Calculated properties

Na2PtTe2 (Cmc21), neutral Te-site vacancy (VTe) (7-fold site), relative to the pure elements, supercell of 30 atoms / PBEsol / E_f: 2.41 eV